Simulation summary

| compound | space group | case | theory | remark | result |
|---|---|---|---|---|---|
| TiVMoCo(110) slab | F-43m | 6.3 Å thick | r²SCAN | - | surface energy γ 2.80 J m⁻² |
| ZrIr6Al5 | Cmmm | (010) surface, 6.3 Å film | r²SCAN | - | electron work function 5.04 eV |
| PtAgCu6 | P4/mmm | Li substituting for Ag, 1 in 4 | HSEsol | - | density of states N(E) averaged over approximately EF ± 0.4 eV 0.185 states/eV per atom |
| FeNb2O6(001) slab | C2/m | 11.9 Å thick | HSE | - | maximum atom-resolved spin moment 3.531 μ_B |
| Cu2GeS3 | Imm2 | Na substituting for Cu, 25% Na | r²SCAN | - | density of states N(E) averaged over approximately EF ± 0.4 eV 0.108 states/eV per atom |
| CaMg5Al2 | C2/m | - | r²SCAN | - | volume per atom 23.1 A^3/atom |
| LaAg3Al | I4mm | - | r2SCAN+SOC | - | density of states N(E) averaged over approximately EF ± 0.2 eV 0.738 states/eV per atom |
| MoOCl4 | I4 | - | DFT-LDA | - | calculated bandgap energy 1.18 eV |
| Sr8AuP5 | I-4 | selenium-for-phosphorus substitution (site 2 of 2), site fraction 1/10 | r2SCAN+D4 | - | energy of substitution -1.34 eV |
| Cs2In3 | I4/mmm | - | LDA+SOC | - | calculated bandgap energy 0.00 eV |
| TiAl3 | I4/mmm | gold-for-aluminum substitution (site 5 of 5), x_Au = 4.17% | HSE | - | density of states N(E) averaged over approximately EF ± 0.4 eV 0.327 states/eV per atom |
| FeVO4 | I-4m2 | tin-for-vanadium substitution, site fraction 1/4 | GGA-PBEsol | doubtful | total spin moment ms of the cell 0.057 μ_B; maximum atom-resolved spin moment 3.282 μ_B |
| Hf5Fe4Pd | P4/mmm | - | GGA-PBEsol | - | lowest Γ-point phonon frequency excluding acoustic modes (imaginary reported as negative) 39.39 1/cm |
| Nb3Si2 | P4/mbm | titanium-for-niobium substitution (6-fold site), site fraction 1/18 | optPBE-vdW | - | density of states N(E) averaged over approximately EF ± 0.4 eV 0.587 states/eV per atom |
| PtVMoSe6 | Cm | two-dimensional structure, 1L nanosheet | rMS-RPBEl | doubtful: it includes the strain energy of another functional's geometry | ΔHf -0.46 eV per atom |
| Mg2MoInO6 | R3 | beryllium-for-magnesium substitution (site 1 of 2), site fraction 1/8 | r2SCAN+D3(BJ)-ATM | - | total spin moment ms of the cell 4 μ_B; maximum atom-resolved spin moment 0.609 μ_B |